Simulation summary

Ge3O5F2 (space group Immm) by r2SCAN+rVV10 => ΔEf -2.03 eV atom⁻¹
cadmium palladium telluride (CdPdTe) (space group F-43m), (100) surface, alternative termination by PBE => surface energy γ 0.54 J/m^2